Calculated properties

Br5 I1 Rb2 Sn1 Sr1 (space group #47), at 1 gigapascals by GGA-PBEsol => d<sub>max</sub> from Rb to its first coordination shell 4.272 angstrom, change in cell volume -4.583 %
Rb2K3Cl5 (space group C2/m), +2.4% biaxial strain in the (010) plane by GGA-PBEsol => d<sub>max</sub> from Rb to its first coordination shell 3.443 angstrom, strain component in the direction normal to (010) -1.897 %
rubidium hydroxide (space group #63), biaxial ε<sub>∥</sub> = -2%, (001) plane by GGA-PBE => d<sub>max</sub> from Rb to its first coordination shell 3.228 angstrom, strain component in the direction normal to (001) 0.995 %
Br1 I2 Pb1 Rb1 (space group #47), at 4 gigapascals by LDA => d<sub>max</sub> from Rb to its first coordination shell 4.028 angstrom, change in cell volume -13.82 %
CsRbSiBrI5 (space group Imm2), +0.8% biaxial strain in the (001) plane by r²SCAN => d<sub>max</sub> from Rb to its first coordination shell 4.107 angstrom, strain component in the direction normal to (001) -0.849 %
Cs1 Rb3 Se6 (space group #8), biaxial ε<sub>∥</sub> = -3%, (001) plane by GGA-PBEsol => d<sub>max</sub> from Rb to its first coordination shell 4.041 angstrom, strain component in the direction normal to (001) 3.046 %
As4 Cd2 K1 Rb1 Y2 (space group #8), biaxial ε<sub>∥</sub> = -1.5%, (001) plane by GGA-PBEsol => d<sub>max</sub> from Rb to its first coordination shell 4.250 angstrom, strain component in the direction normal to (001) 1.152 %
Pt1 Rb2 S2 (space group #71), -1.2% axial strain in the [100] direction by GGA-PBE => d<sub>max</sub> from Rb to its first coordination shell 4.284 angstrom, average Poisson strain 0.325 %